DFT results

Calculations on SrFe4Al8 (I4/mmm) with r2SCAN yield a plasma frequency of 3.88 eV, a rms Fermi velocity of 4.31 ×10⁵ m/s, a resistivity times mean free path of 16.2 ×10⁻¹⁶ Ω m², a lowest plasma frequency of 3.31 eV, a highest plasma frequency of 4.13 eV and a resistivity times mean free path along best axis of 14.8 ×10⁻¹⁶ Ω m². Calculations on CaHfN2 (R-3m) with r²SCAN shifted to the HSE06 gap yield a refractive index at long wavelengths of 2.71, an electronic permittivity of 7.33, a refractive index at 589 nm of 3.08, a birefringence at long wavelengths of 0.139, a birefringence at 589 nm of 0.158 and an onset of direct absorption at 1 per μm of 2.33 eV. With r²SCAN+U+rVV10 shifted to the HSE06 gap, we obtain for Co(BF4)2 (C2/c) an onset of direct absorption at 1 per μm of 6.06 eV, a theoretical onset above band gap of 0.56 eV, an onset of direct absorption at 10 per μm of 7.73 eV, a direct absorption at 589 nm of 0.00 per μm and an efficiency of an ideal solar cell 0.5 μm thick by direct absorption of 0.0 %. With r2SCAN, we obtain for monoclinic Ag<sub>5</sub>SeO<sub>6</sub> (C2/m) a mean Bader charge (Ag) of 0.71 e, a mean Bader charge (Se) of 2.73 e and a mean Bader charge (O) of -1.04 e. With r2SCAN, we obtain for orthorhombic La<sub>2</sub>AuGe<sub>3</sub> (Fmmm) a states at Fermi level with spin-orbit coupling of 0.34 per eV per atom. Calculations on KAm(SO4)2 (P-1) with r2SCAN yield an effective density of valence states at 300 K of 1e+21 per cm³, a distance to the next valence band of its spin of 0.01 eV and a distance to the valence top of the other spin of 1.51 eV. With r2SCAN, we obtain for Na2Ca3HfO6 (C2/m) a volume of 12.9 Å³ per atom. Calculations on triclinic Y<sub>4</sub>CoCr<sub>3</sub>O<sub>12</sub> (P-1) with r²SCAN+U yield an electrons per atom (filled shells, Y 4d) of 1.2, a band centre from the valence band top (filled shells, Y 4d) of -3.80 eV, an electrons per atom (filled shells, Co 3d) of 7.1, a band centre from the valence band top (filled shells, Co 3d) of -3.22 eV, an electrons per atom (filled shells, Cr 3d) of 4.1 and a band centre from the valence band top (filled shells, Cr 3d) of -2.34 eV. With HSE06, we obtain for KAg2MnBr8 (P-1) a theoretical band gap of 0.14 eV. With r2SCAN, we obtain for MgAgZnGa2 (Cmcm) an energy of formation of -0.01 eV per atom. With r²SCAN+U shifted to the HSE06 gap, we obtain for bustamite-type CaFeSi<sub>2</sub>O<sub>6</sub> a refractive index at long wavelengths of 1.70, an electronic permittivity of 2.87, a refractive index at 589 nm of 1.71, a birefringence at long wavelengths of 0.015, a birefringence at 589 nm of 0.016 and a Abbe number of 56. As measured, CaFeSi2O6 (hedenbergite, C2/c) has a refractive index of 1.73 (at 589 nm, single value) and a size of the birefringence of 0.025 (single crystal, at 589 nm, natural mineral, gamma minus alpha). With r2SCAN, we obtain for CaSc4O6 (Cmcm) an energy of formation of -3.47 eV per atom. With r²SCAN shifted to the HSE06 gap, we obtain for orthorhombic SrLaCuAlO<sub>5</sub> (Pbcm) an onset of direct absorption at 1 per μm of 3.53 eV, a theoretical onset above band gap of 0.66 eV, an onset of direct absorption at 10 per μm of 3.61 eV, a direct absorption at 589 nm of 0.00 per μm and an efficiency of an ideal solar cell 0.5 μm thick by direct absorption of 0.9 %. With r2SCAN, we obtain for FeNiRh4In2 (P4/mmm) a field gradient Vzz (Fe) of -0.50 ×10²¹ V/m², a field gradient's asymmetry (Fe) of 0.00, a field gradient Vzz (Ni) of -7.10 ×10²¹ V/m², a field gradient's asymmetry (Ni) of 0.00, a quadrupole coupling size (Ni) of 27.8 MHz and a highest NQR line (Ni) of 13.9 MHz. With r2SCAN, we obtain for the 119Sn Mössbauer spectrum of Sr2Cu4GaSn3 (P-4m2) a mean isomer shift against CaSnO3 or SnO2 of 1.87 mm/s. With r2SCAN, we obtain for tetragonal Y<sub>2</sub>RhAuC (P4/mmm) (remark: metallic, and in good metals electrons carry most of the heat) a bulk over shear modulus of 2.10, a longitudinal sound speed of 4.88 km/s, a transverse sound speed of 2.63 km/s, a mean sound speed of 2.94 km/s, a Debye temperature of 327 K and a minimum lattice thermal conductivity of 0.79 W/(m K).